| Crystal | Space group | Functional | E$_{surf}$ [J/m²] |
|---|---|---|---|
| (102)-oriented Ta$_{4}$BeB$_{3}$ surface | Amm2 | r2SCAN | 3.72 |